Computed values

| Compound | Case | Method | Remark | Result |
|---|---|---|---|---|
| silicon (100)-(2×1) with a single fluorine on each dimer atom | etch step (*Si)SiF3 + HF(g) → *SiH + SiF4(g) (HF breaking the last Si-Si back bond; once the site has reacted with 2 F2), 1.18 nm² slab cell | transition-state theory on ωB97M-V//r2SCAN+rVV10 with a CCSD(T) cluster correction | r2SCAN+rVV10 missed its lab check on barriers | log10 of the pseudo-first-order rate constant in s⁻¹ per free site, from the gas at 1 Torr and 25 °C -23.1; log10 of the pseudo-first-order rate constant in s⁻¹ per free site, from the gas at 1 Torr and 250 °C -12.2; log10 of the pseudo-first-order rate constant in s⁻¹ per free site, from the gas at 1 Torr and 600 °C -6.3; log10 k (k in s⁻¹) at 25 °C, starting from the adsorbed state -16.8; log10 k (k in s⁻¹) at 250 °C, starting from the adsorbed state -4.5 |
| α-cristobalite SiO2(101) with 4.9 single silanols per nm² | reaction O-AlMe2* + H → O-AlMe(CH2)* + H2 (hydrogen abstraction by a radical; following O-H* + AlMe3 → O-AlMe2* + CH4; the grafted Al is bonded to one O and one OH of the surface), 1.63 nm² cell | transition-state theory on HSE06-D3(BJ)//r2SCAN+rVV10 | not checked against measurements | lg(r/s⁻¹) per free surface site, gas → TS, 1 Torr, 100 °C 2.5; lg(r/s⁻¹) per free surface site, gas → TS, 1 Torr, 200 °C 3.1; lg(r/s⁻¹) per free surface site, gas → TS, 1 Torr, 300 °C 3.4; lg(r/s⁻¹) per free surface site, gas → TS, 1 Torr, 400 °C 3.7 |
| clean Si(001)-2×1 with its top two layers of Ge | reaction AsH3(g) → AsH2* + H* (dissociative adsorption) at the two atoms of one dimer (bare Ge and bare Ge), in-plane supercell area 2.36 nm² | transition-state theory on r2SCAN+rVV10 | this method missed its lab check on barriers | lg(r/s⁻¹) per free surface site, gas → TS, 1 Torr, 400 °C 2.5; lg(r/s⁻¹) per free surface site, gas → TS, 1 Torr, 600 °C 2.5; lg(r/s⁻¹) per free surface site, gas → TS, 1 Torr, 800 °C 2.6; lg(r/s⁻¹) per free surface site, gas → TS, 1 Torr, 1000 °C 2.7; log10 k (s⁻¹) for barrier crossing from the adsorbed state, 400 °C 7.0; log10 k (s⁻¹) for barrier crossing from the adsorbed state, 600 °C 8.2 |